Q: What does GGA-PBEsol give for WTiO4 (110) in I41md (thickness t = 7.1 Å)?
A: The DOS near E_F (about ±0.2 eV) is 0.334 states/eV per atom.

Task: estimate the HSE result for an Ir-on-Te substitution in α-TeO2 in P41212 (12.5% Ir substitution).
Answer: total spin magnetic moment of the cell 1 Bohr magnetons and largest atomic spin magnetic moment 0.590 Bohr magnetons

Task: estimate the GGA-PBEsol result for Br at a substitutional site in hexagonal-diamond Ge (1 in every 48 substituted).
Answer: energy of substitution 1.91 eV

Task: estimate the GGA-PBEsol result for LuPdAl (10-10) in P-62m (thickness t = 12.4 Å).
Answer: electron work function 3.46 eV

Task: estimate the HSEsol result for Cs4IrS3O in P1 (remark: not the ground state).
Answer: computed band gap 1.02 eV

Q: What does r²SCAN+SOC give for a Cd-on-Zn substitution in Ba4AgZn in P4/mmm (1 in every 4 substituted)?
A: The DOS near E_F (about ±0.4 eV) is 0.989 states/eV per atom.

Q: What does HSE give for a thin film exposing the (100) face of In8Al (slab thickness of about 10 Å)?
A: The electron work function is 3.80 eV.

Q: What does SOGGA give for a Mo-on-Mn substitution in Mn2B in I4/mcm (1 in every 16 substituted)?
A: The DOS near E_F (about ±0.4 eV) is 0.964 states/eV per atom, the total spin magnetic moment of the cell is 0.027 Bohr magnetons and the largest atomic spin magnetic moment is 0.031 Bohr magnetons.

Task: estimate the MACE-MPA-0 (machine-learned potential) result for H substituting for O (next to 2 Sc and 1 Ta) in wolframite-type ScTaO4 in P2/c (1 in 16).
Answer: energy of substitution 4.82 eV

Task: estimate the r²SCAN+rVV10 result for a neutral missing Se atom (site 5 of 6) in TaMo3Se6Te2 in P1 (relative to the pure elements, supercell of 24 atoms).
Answer: energy of formation 2.84 eV

Task: estimate the GGA-PBEsol result for a neutral missing N atom (site 3 of 6) in Sc4In3AlN8 in Pmm2 (32-atom simulation cell) (remark: doubtful).
Answer: total spin magnetic moment of the cell 0.125 Bohr magnetons and largest atomic spin magnetic moment 0.015 Bohr magnetons

Task: estimate the r²SCAN+rVV10 result for a neutral Se-on-Bi antisite defect in NiBiSe in P213 (24-atom simulation cell).
Answer: DOS near E_F (about ±0.4 eV) 0.518 states/eV per atom

Task: estimate the GGA-PBEsol result for Br substituting for S (site 1 of 3) in Cu2CdSnS4 in Pmn21 (1 in 16).
Answer: energy of substitution 0.56 eV

Task: estimate the MACE-MPA-0 (machine-learned potential) result for a neutral missing Te atom (site 2 of 4) in Cd4ZnSeTe4 in Cm (relative to the pure elements, supercell of 30 atoms).
Answer: energy of formation 2.48 eV

Task: estimate the AM05 result for KLi2Sb in Pmmn.
Answer: V/N 27.6 Å^3/atom

Task: estimate the optB88-vdW result for Y2MnGa3 in P63/mmc.
Answer: magnetic moment 0.45 Bohr magnetons per atom